With GGA-PBEsol, we obtain for a single Ni adatom at an A step (with a square microfacet) of Re(0001) (remark: the same calculation in r2SCAN+rVV10 missed its lab check on metal adatoms) an adsorption energy of the adatom attached to the step from the lower terrace, free-atom reference (negative = bound) of -6.023 eV.
With r²SCAN+rVV10, we obtain for a single Ni adatom at an A step (with a square microfacet) of Rh(111) (remark: this method missed its lab check on metal adatoms; the slab's magnetism may be an artefact) an adsorption energy of the adatom attached to the step from the lower terrace, free-atom reference (negative = bound) of -4.796 eV.
Calculations on a single Cr adatom at an A step (with a square microfacet) of Ir(111) with GGA-PBEsol (remark: the same calculation in r2SCAN+rVV10 missed its lab check on metal adatoms) yield an adsorption energy of the adatom attached to the step from the lower terrace, free-atom reference (negative = bound) of -5.127 eV.
With RPBE, we obtain for a single Ru adatom at a close-packed step of Pt(100) (remark: the same calculation in r2SCAN+rVV10 missed its lab check on metal adatoms) an adsorption energy of the adatom attached to the step from the lower terrace, free-atom reference (negative = bound) of -4.947 eV.
With GGA-PBEsol, we obtain for a single Bi adatom at an A step (with a square microfacet) of Pd(111) (remark: the same calculation in r2SCAN+rVV10 missed its lab check on metal adatoms) an adsorption energy of the adatom attached to the step from the lower terrace, free-atom reference (negative = bound) of -5.479 eV.
With r²SCAN+rVV10, we obtain for a single Pd atom adsorbed at the B step edge (triangular microfacet) of Hf(0001) (remark: this method missed its lab check on metal adatoms; the slab's magnetism may be an artefact) an adsorption energy of the adatom attached to the step from the lower terrace, free-atom reference (negative = bound) of -5.872 eV.
With r²SCAN+rVV10, we obtain for a single Mn adatom at an A step (with a square microfacet) of Ni(111) (remark: this method missed its lab check on metal adatoms) an adsorption energy of the adatom attached to the step from the lower terrace, free-atom reference (negative = bound) of -4.202 eV.
Calculations on a single Hf adatom at an A step (with a square microfacet) of Ti(0001) with r²SCAN+rVV10 (remark: this method missed its lab check on metal adatoms) yield an adsorption energy of the adatom attached to the step from the lower terrace, free-atom reference (negative = bound) of -6.180 eV.
With r²SCAN+rVV10, we obtain for a single Bi adatom at a close-packed step of Al(100) (remark: this method missed its lab check on metal adatoms) an adsorption energy of the adatom attached to the step from the lower terrace, free-atom reference (negative = bound) of -3.245 eV.